Within r²SCAN-D4/SMD//B3LYP-D4 with 12 explicit outer waters, the aqueous complex-formation reaction Pb(C2H4NO2)(H2O)3⁺ + C2H4NO2⁻ = Pb(C2H4NO2)2⁰ + 3 H2O (ligand, in any protonation state: glycinate) (remark: the same calculation in ωB97M-V/SMD missed its lab check; the method's mean absolute error on like measurements is 2.9 log units) is found to have a lg K for complex formation at 25 °C of 2.5. Within PBE0-D3(BJ)/SMD//B3LYP-D4 with no outer waters, [Ba(H2O)9]²⁺ + C2H4O7P2⁴⁻ ⇌ [Ba(C2H4O7P2)(H2O)4]²⁻ + 5 H2O (aq) (ligand, in any protonation state: 1-hydroxyethane-1,1-diphosphonate) (remark: the same calculation in ωB97M-V/SMD missed its lab check; the method's mean absolute error on like measurements is 10.0 log units) is found to have a lg K for complex formation at 25 °C of 19.7. Within LC-ωPBE-D3(BJ)/SMD//B3LYP-D4 with no outer waters, the formation of [Co(C2O4)2(H2O)2]⁻ from [Co(C2O4)(H2O)4]⁺ and C2O4²⁻ in aqueous solution with release of 2 H2O (ligand, in any protonation state: oxalate) (remark: the same calculation in ωB97M-V/SMD missed its lab check; the method's mean absolute error on like measurements is 10.4 log units) is found to have a lg K for complex formation at 25 °C of 23.6. Within ωB97M-V/SMD//B3LYP-D4 with 12 explicit outer waters, the aqueous equilibrium [Cu(H2O)6]²⁺ + C7H6N2 ⇌ [Cu(C7H6N2)(H2O)5]²⁺ + H2O (ligand, in any protonation state: benzimidazole) (remark: this method missed its lab check; the method's mean absolute error on like measurements is 2.5 log units) is found to have a lg K for complex formation at 25 °C of 6.0 and a standard free energy of reaction (ΔG°_r, 25 °C) of -34.1 kJ mol⁻¹. coordination of the C2H3O2⁻ anion to [Pt(C2H3O2)(H2O)3]⁺ in water to yield neutral [Pt(C2H3O2)2(H2O)2] and release one H2O (ligand, in any protonation state: acetate) was studied in PBE0-D3(BJ)/SMD//B3LYP-D4 with no outer waters (remark: the same calculation in ωB97M-V/SMD missed its lab check; the method's mean absolute error on like measurements is 10.0 log units), where its lg K for complex formation at 25 °C equals 12.8. the aqueous-phase complex formation equilibrium [Ir(H2O)6]³⁺ + C3H3N2⁻ ⇄ [Ir(C3H4N2)(OH)(H2O)4]²⁺ + H2O (ligand, in any protonation state: pyrazole) was studied in LC-ωPBE-D3(BJ)/SMD//B3LYP-D4 with no outer waters (remark: the same calculation in ωB97M-V/SMD missed its lab check; the method's mean absolute error on like measurements is 10.4 log units), where its lg K for complex formation at 25 °C equals 36.1. Within ωB97M-V/SMD//B3LYP-D4 with no outer waters, the aqueous equilibrium [Ge(H2O)4]²⁺ + H3SiO4⁻ ⇌ [Ge(H3SiO4)(H2O)3]⁺ + H2O (ligand, in any protonation state: silicate) (remark: this method missed its lab check; the method's mean absolute error on like measurements is 9.3 log units) is found to have a lg K for complex formation at 25 °C of 23.3 and a standard free energy of reaction (ΔG°_r, 25 °C) of -132.7 kJ mol⁻¹. Within PBE0-D3(BJ)/SMD//B3LYP-D4 with no outer waters, the aqueous-phase complex formation equilibrium [V(H2O)6]³⁺ + H3SiO4⁻ ⇄ [V(H3SiO4)(H2O)5]²⁺ + H2O (ligand, in any protonation state: silicate) (remark: the same calculation in ωB97M-V/SMD missed its lab check; the method's mean absolute error on like measurements is 10.0 log units) is found to have a lg K for complex formation at 25 °C of 22.0. the aqueous equilibrium [Co(H2O)6]²⁺ + C7H3NO4²⁻ ⇌ [Co(C7H3NO4)(H2O)3] + 3 H2O (ligand, in any protonation state: dipicolinate) was studied in ωB97M-V/SMD//B3LYP-D4 with no outer waters (remark: this method missed its lab check; the method's mean absolute error on like measurements is 9.3 log units), where its lg K for complex formation at 25 °C equals 18.6 and its standard free energy of reaction (ΔG°_r, 25 °C) equals -105.9 kJ mol⁻¹. the aqueous equilibrium [Bi(C2H3N3)(H2O)7]³⁺ + C2H3N3 ⇌ [Bi(C2H3N3)2(H2O)6]³⁺ + H2O (ligand, in any protonation state: 1,2,4-triazole) was studied in r²SCAN-D4/SMD//B3LYP-D4 with no outer waters (remark: the same calculation in ωB97M-V/SMD missed its lab check; the method's mean absolute error on like measurements is 10.1 log units), where its lg K for complex formation at 25 °C equals -0.2. the aqueous equilibrium [Ti(H2O)6]³⁺ + C6H4O2²⁻ ⇌ [Ti(C6H4O2)(H2O)4]⁺ + 2 H2O (ligand, in any protonation state: catecholate) was studied in r²SCAN-D4/SMD//B3LYP-D4 with no outer waters (remark: the same calculation in ωB97M-V/SMD missed its lab check; the method's mean absolute error on like measurements is 10.1 log units), where its lg K for complex formation at 25 °C equals 43.1. Within PBE0-D3(BJ)/SMD//B3LYP-D4 with no outer waters, aqueous complex formation ([Cu(H2O)6]^2+ + C6H15NO3 = [Cu(C6H15NO3)(H2O)]^2+ + 5 H2O) (ligand, in any protonation state: triethanolamine) (remark: the same calculation in ωB97M-V/SMD missed its lab check; the method's mean absolute error on like measurements is 10.0 log units; a structure keeps a stray imaginary mode) is found to have a lg K for complex formation at 25 °C of 15.2. Within ωB97M-V/SMD//B3LYP-D4 with no outer waters, the aqueous-phase complex formation equilibrium [Ce(H2O)8]³⁺ + NCS⁻ ⇄ [Ce(NCS)(H2O)7]²⁺ + H2O (ligand, in any protonation state: thiocyanate) (remark: this method missed its lab check; the method's mean absolute error on like measurements is 9.3 log units) is found to have a lg K for complex formation at 25 °C of 3.2 and a standard free energy of reaction (ΔG°_r, 25 °C) of -18.4 kJ mol⁻¹. the complexation equilibrium [Co(H2O)6]²⁺ + C5H7NO4²⁻ ⇌ [Co(C5H7NO4)(H2O)3] + 3 H2O in water (ligand, in any protonation state: L-glutamate) was studied in ωB97M-V/SMD//B3LYP-D4 with no outer waters (remark: this method missed its lab check; the method's mean absolute error on like measurements is 9.3 log units), where its lg K for complex formation at 25 °C equals 20.3 and its standard free energy of reaction (ΔG°_r, 25 °C) equals -116.0 kJ mol⁻¹. aqueous complex formation ([Zn(H2O)6]^2+ + C4H13N3 = [Zn(C4H13N3)(H2O)3]^2+ + 3 H2O) (ligand, in any protonation state: diethylenetriamine) was studied in ωB97M-V/SMD//B3LYP-D4 with 12 explicit outer waters plus a DLPNO-CCSD(T) correction found without them (remark: the same calculation in ωB97M-V/SMD missed its lab check; the method's mean absolute error on like measurements is 2.3 log units), where its lg K for complex formation at 25 °C equals 13.7. the displacement of one H2O from aqueous [Ce(H2O)8]³⁺ by CO3²⁻ to form [Ce(CO3)(H2O)7]⁺ (ligand, in any protonation state: carbonate) was studied in PBE0-D3(BJ)/SMD//B3LYP-D4 with 12 explicit outer waters (remark: the same calculation in ωB97M-V/SMD missed its lab check; the method's mean absolute error on like measurements is 3.3 log units), where its lg K for complex formation at 25 °C equals 10.0. the aqueous complexation reaction [Ga(H2O)6]³⁺ + C9H6NO⁻ = [Ga(C9H6NO)(H2O)4]²⁺ + 2 H2O (ligand, in any protonation state: 8-hydroxyquinolinate) was studied in r²SCAN-D4/SMD//B3LYP-D4 with 12 explicit outer waters (remark: the same calculation in ωB97M-V/SMD missed its lab check; the method's mean absolute error on like measurements is 2.9 log units), where its lg K for complex formation at 25 °C equals 13.2. Within r²SCAN-D4/SMD//B3LYP-D4 with no outer waters, the aqueous complexation reaction [Rh(H2O)6]³⁺ + C5H7O2⁻ = [Rh(C5H7O2)(H2O)4]²⁺ + 2 H2O (ligand, in any protonation state: acetylacetonate) (remark: the same calculation in ωB97M-V/SMD missed its lab check; the method's mean absolute error on like measurements is 10.1 log units) is found to have a lg K for complex formation at 25 °C of 32.0. Within PBE0-D3(BJ)/SMD//B3LYP-D4 with 12 explicit outer waters, [Mo(H2O)6]³⁺(aq) + C6H4O2²⁻(aq) ⇌ [Mo(C6H4O2)(H2O)4]⁺(aq) + 2 H2O (ligand, in any protonation state: catecholate) (remark: the same calculation in ωB97M-V/SMD missed its lab check; the method's mean absolute error on like measurements is 3.3 log units) is found to have a lg K for complex formation at 25 °C of 23.3. the complex formation equilibrium C2H3N3 + [Ru(C2H3N3)(H2O)5]²⁺ ⇌ [Ru(C2H3N3)2(H2O)4]²⁺ + H2O in aqueous medium (ligand, in any protonation state: 1,2,4-triazole) was studied in PBE0-D3(BJ)/SMD//B3LYP-D4 with no outer waters (remark: the same calculation in ωB97M-V/SMD missed its lab check; the method's mean absolute error on like measurements is 10.0 log units), where its lg K for complex formation at 25 °C equals 7.9. Within ωB97M-V/SMD//B3LYP-D4 with 12 explicit outer waters, the complexation equilibrium [Ge(H2O)4]²⁺ + C3H2O4²⁻ ⇌ [Ge(C3H2O4)(H2O)] + 3 H2O in water (ligand, in any protonation state: malonate) (remark: this method missed its lab check; the method's mean absolute error on like measurements is 2.5 log units) is found to have a lg K for complex formation at 25 °C of 10.0 and a standard free energy of reaction (ΔG°_r, 25 °C) of -57.3 kJ mol⁻¹. Within ωB97M-V/SMD//B3LYP-D4 with 12 explicit outer waters, the formation of [Ag(C2H3N3)2]⁺ from [Ag(C2H3N3)(H2O)2]⁺ and C2H3N3 in water with loss of 2 H2O (ligand, in any protonation state: 1,2,4-triazole) (remark: this method missed its lab check; the method's mean absolute error on like measurements is 2.5 log units) is found to have a lg K for complex formation at 25 °C of 3.3 and a standard free energy of reaction (ΔG°_r, 25 °C) of -18.7 kJ mol⁻¹. Within ωB97M-V/C-PCM//B3LYP-D4 with no outer waters, the aqueous equilibrium [Y(C2H3O2)(H2O)6]²⁺ + C2H3O2⁻ ⇌ [Y(C2H3O2)2(H2O)5]⁺ + H2O (ligand, in any protonation state: acetate) (remark: the same calculation in ωB97M-V/SMD missed its lab check) is found to have a lg K for complex formation at 25 °C of 15.9. [Pt(H2O)4]²⁺ + C10H12N2O8⁴⁻ ⇌ [Pt(C10H12N2O8)]²⁻ + 4 H2O (aq) (ligand, in any protonation state: ethylenediaminetetraacetate) was studied in r²SCAN-D4/SMD//B3LYP-D4 with no outer waters (remark: the same calculation in ωB97M-V/SMD missed its lab check; the method's mean absolute error on like measurements is 10.1 log units), where its lg K for complex formation at 25 °C equals 62.1.